## Mg₃Cd₃Te₅S (P31m)
DFT-LDA results
remark: doubtful: it includes the strain energy of another functional's geometry
ΔH_mix relative to MgCdS₂ (P3m1) and MgCdTe₂ (P3m1): -2.063 meV per atom